DFT results

ωB97M-V//ωB97X-D3(BJ) gives the gas-phase dissociative ionization e⁻ + Al(SiMe3)Cl → AlCl⁺ + SiMe3 + 2 e⁻ (remark: not checked against measurements) a thermochemical threshold E<sub>th</sub>(0 K) of 10.24 eV.
HSE06 on r²SCAN+rVV10 geometries gives antipolar orthorhombic (Pbca) ZrO2 with Ba on 9.38% of the cation sites and compensating vacancies on 4.69% of the O sites (stress-free, one quasi-random Zr29Ba3O61 cell) (remark: not checked against measurements; the polar phase is strongly distorted) an energy of the highest filled state with respect to the polar Pca2_1 phase's, with the anions as the alignment reference of 0.10 eV and an E<sub>CBM</sub> − E<sub>CBM</sub>(polar Pca21 phase), aligned at the anions of -0.08 eV.
DFT (r2SCAN) predicts that an O atom (bonded to 1 In, 1 Ga and 2 Zn; 3.01 Å from the defect) at interstitial H (charge -1; as H on metal; nearest metals Zn at 1.7 Å, Zn at 1.9 Å, Zn at 2.1 Å, Ga at 2.7 Å and Zn at 2.7 Å) in InGaZnO<sub>4</sub> (amorphous, low density, 5.53 g/cm³) (remark: such values missed their lab check; a learned potential made the glass; usually not the lowest form at this charge) has a nuclear quadrupole coupling constant C_Q of ¹⁷O of 3.41 MHz and a quadrupole asymmetry parameter η of 0.39.
ωB97M-V//ωB97X-D3(BJ) predicts that the gas-phase dissociative electron attachment e⁻ + CF3CF2CH3 → CH3CF2 + CF3⁻ (parent molecule: 1,1,1,2,2-pentafluoropropane) (remark: not checked against measurements) has a thermochemical threshold E<sub>th</sub>(0 K) of 2.33 eV.